Computed values

Within r2SCAN meta-GGA, Ti2NiAl7 (I4/mmm, tetragonal) is found to have a modulus of rigidity of 95 GPa and an E of 226 GPa.